Calculated properties

r2SCAN run on (110) TiCrN2 surface [No. 123], 8.4 Å thick (remark: doubtful: it includes the strain energy of another functional's geometry) finished: surface energy = 1.40 J/m²
MEAM (force field) run on wurtzite AlN [P63mc], (10-10) surface, 16.1 Å film finished: surface energy = 1.61 J/m²